Calculated properties

Within PBEsol + Landauer transport, the L10 TiAl(101) / 2.9 O atoms per nm² / L10 TiAl(101) junction (listed from the bottom up, close-packed rows parallel, the two leads aligned) (remark: the same calculation in r2SCAN missed its lab check on sharp joins of pure metals; an idealized interface; its magnetic state is unsure) is found to have a resistance-area product of 1.68 fΩ m², a R̄ of 59.4 % and a Landauer–Büttiker conductance per unit area of 0.3534 ×10¹⁵ S/m².